DFT results

Calculations on a neutral Al vacancy (site 2 of 2) in Zn3Al2Sn3N8 (Pm) (32-atom cell) with PBEsol yield an average DOS within approximately ±0.4 eV of the Fermi level of 0.255 states/eV per atom.

Calculations on a Tl-for-In substitution (next to 10 In and 2 Y) in YIn7 (Fm-3m) (1 in 28) with SevenNet-0 (machine-learned potential) yield a substitution energy E_sub of 0.13 eV.

Calculations on a SrVO3(010) slab (P2_1/m) (5.9 Å film) with r2SCAN yield a surface energy of 0.76 J m⁻².

With r2SCAN, we obtain for Sb substituting for Te (site 2 of 2) in Cd3Zn3S4Te2 (P3m1) (1 in 8) a substitution energy E_sub of 1.53 eV.